First-principles data

ordered GeSe0.5S0.5 in Pmc2_1 / r2SCAN+D4 / atomic volume 23 Å3/atom
Pd4Ge in Cmmm / r²SCAN / formation enthalpy -0.3 eV/atom
AgCdCuSe4Sn in I-4 / the study of doping limits (r2SCAN+rVV10, against HSE06's band edges) / upper limit of the Fermi level under n-type doping, measured down from the CBM 0.00 eV / VBM-referenced Fermi energy at the hole-doping limit 0.22 eV / larger of the n-type and p-type doping limits 0.22 eV
CdIn2Se4 in I-42m / r²SCAN / K_0 32 GPa
BaGa3Os in Pm-3m, (1 0 0) slab, slab: large / RPBE / hydrogen adsorption energy calculated with the RPBE functional -0.53 eV
C2GaMn6Sn in P4/mmm / r²SCAN / total magnetic moment per atom 0.0 μB per atom
LiSn2Se3 in Immm, (101) surface / r2SCAN+rVV10 / electron work function 4.7 eV
diaspore (AlO(OH)) in Pnma / r²SCAN / mass per unit volume 3.38 g/cm3 / E_hull (compound itself excluded from the hull) -21 meV/atom / cohesive energy 5.40 eV/atom; vs expt.: density 3.4 g/cm³ (diaspore)
monoclinic wolframite NbO4Sc, (0 1 0) slab / HSE06, as a correction to r2SCAN / HSE06 electron affinity 2.83 eV / IP (HSE06) 8.03 eV
Bi3LaTe6 in P2_1/m / HSE / calculated minimum vertical gap between the valence and conduction bands 1.14 eV
NTi6 in P-31m, (0001) slab / r²SCAN / electron work function 4.6 eV
In3Pt2Sc3 in P-62m / r2SCAN+rVV10 / total magnetic moment per atom 0.0 μB per atom
Bi3Hf4Te in Pmmn, (0 0 1) slab / r²SCAN (remark: on (001), O next to Hf, H to Bi) / H2O dissociation barrier relative to the adsorbed molecule at the r2SCAN level 1.90 eV / activation barrier E_a for dissociative adsorption of H2O(g) calculated with the r2SCAN functional 1.77 eV / DFT-r2SCAN energy of side-by-side H2O dissociation products 1.71 eV / energy of the H2O dissociation transition state with the r2SCAN functional 1.77 eV
O11Sr4Zr4 in Pm, zinc interstitial / r²SCAN / insertion voltage V_ins (one Zn atom added) -1.86 V / lattice volume expansion due to a single zinc interstitial 15.6 Å³ / change in total magnetic moment of the cell on adding one Zn atom 0.00 Bohr magnetons
Bi2O9Sn3 in P6_3/m / HSE / calculated band gap E_g 4.0 eV
GeSc4Te3 in Cmmm / r²SCAN / surface energy γ of the lowest-energy face in its most stable termination 0.49 J/m² / WF of the most easily formed facet in its most stable termination 3.52 eV
GeTh in Fm-3m / GGA-PBEsol / K_0 94 GPa
BeHg3S4 in I-42m, (0 0 1) slab / the study of adsorption in HSE06+D4 (starting from r2SCAN+rVV10's structures) / adsorption energy of hydrogen from HSE06 with the D4 dispersion correction 0.75 eV
Br5CsHg2 in P2_1/m / r²SCAN / formation enthalpy -1.0 eV/atom
Se5Tl2 in C2/m / r2SCAN+rVV10 / atomic volume 28 Å3/atom
Cl16K8Pb3Sn in C2/m / r2SCAN+rVV10 / atomic volume 30 Å3/atom
Ni4Pt5 in C2/m, (3 1 0) slab / r2SCAN+rVV10 / surface energy per unit area 2.1 J/m²
HgIn2Se3 in Pmma / HSE / calculated minimum vertical gap between the valence and conduction bands 1.19 eV / calculated SOC-corrected band gap 1.17 eV
Ca2GeO4 in I4_1/acd / r²SCAN / formation enthalpy -2.7 eV/atom